Calculated properties

PBEsol+DMFT predicts that tetragonal CoSn2 [I4/mcm] has a largest screened d-shell local moment in the paramagnetic phase of 0.166 μ_B, a maximum instantaneous local moment of a d shell of 1.392 μ_B and a quasiparticle mass enhancement factor m*/mb of 1.358. r2SCAN gives tetragonal Ru2Ni3Ag [P4/mmm] a cell length a of 2.621 angstrom, a c-axis lattice parameter of 11.01 angstrom, a density ρ of 10.67 g/cm3 and a mean nearest-neighbour (NN) spacing of 2.542 angstrom. HISS gives trigonal Ge5Si7 [P3m1] a theoretical minimum vertical band gap of 1.899 eV. PBEsol predicts that rhombohedral MgSiF6 [R-3] has an incompressibility of 27 GPa. rev-vdW-DF2 predicts that trigonal Mg2Ga2S3Te2 [P-3m1] has a directionally averaged hole effective mass (harmonic mean) of 0.254 m0, a Hill-averaged shear modulus GH of 21.61 GPa, a Young's modulus (Voigt–Reuss–Hill average) of 53.93 GPa, a C11 of 87.44 GPa and a C12 of 30.02 GPa. HSE06 gives trigonal HfNb2C2N [P3m1] a theoretical energy gap of 0.00 eV. HSE06 predicts that orthorhombic Cd2HgMgS4 [Pmm2] has a density ρ of 4.827 g/cm3, a mean nearest-neighbour (NN) spacing of 2.502 angstrom, a cell length a of 4.134 angstrom, a b-axis length of 8.238 angstrom, a c-axis lattice parameter of 5.838 angstrom and a mean distance d_avg of the 4 nearest atoms from the Mg site of 2.461 angstrom. BEEF-vdW predicts that Mo3WO12 [P1] has a theoretical energy gap of 1.67 eV.